First-principles data

| compound | symmetry | method | remark | energy of mixing from HfSiO4 and GeSiO4 in the I-4m2 structure [meV/atom] |
|---|---|---|---|---|
| HfGeSi2O8 | C222 | PBE | doubtful: it includes the strain energy of another functional's geometry | 37.57 |